- VB2O4(100) surface in #15, B-terminated, with O beneath: r2SCAN+U surface energy 0.52 J/m2
- InGeO3 in #162, Va_O defect, optimal growth conditions for forming the defect: r2SCAN with HSE06 band edges ΔHf (EF = E_VBM + Eg/2) 1.26 eV
- Ba2Nb6O15(TeO3)2(111) surface in #12, O-terminated, with O, Te, O, Ba and O beneath: DFT (r2SCAN) energy of occupied surface states above the valence band maximum 0.21 eV, mean in-plane tensile surface stress 1.4 N/m
- AlGaN (25% Al) in #186, disordered solid solution: DFT (r2SCAN) atomic volume 11.1 Å3/atom
- PN2H (phosphorus nitride imide) in #19, (001) facet, N-terminated, with H beneath, from the bulk band edges: DFT (r2SCAN) VBM depth below vacuum 7.65 eV
- Ta2VTe6 in #12: r2SCAN+rVV10 atomic volume 27.5 Å3/atom
- Cu3Al(111) surface in #123, Cu3Al-terminated, with Cu3Al beneath: DFT (r2SCAN) mean in-plane tensile surface stress 2.7 N/m
- orthorhombic germanium disulphide, Ga_Ge defect, position 8a, x/a = 0, y/b = 0, z/c = 0: r2SCAN+rVV10 with HSE06 band edges (remark: further charges may be stable) zero-phonon line (ZPL) for electron capture at q = 0 2.44 eV, E_rel (e⁻ capture at q = 0) 0.86 eV, mean energy of the phonons coupled to electron capture by a center of charge 0 27 meV, Huang–Rhys factor S (lower bound, electron capture, q = 0) 31.4, classical barrier height Eb for radiationless electron capture at defect charge 0 0.73 eV, luminescence peak if a centre of charge 0 captures an electron radiatively 1.58 eV